Crystal & Theory & Remark & Harmonic free energy of adsorption at 10 Pa (400 °C) [eV] \\
\hline
BH$_2$N(C(CH$_3$)(NCH$_3$))(CH$_3$) adsorbed on the Ni(111) surface & optB88-vdW//rev-vdW-DF2 & the same calculation in rev-vdW-DF2 missed its lab check on binding energies; a lower, chelated state may have been missed & -0.18 \\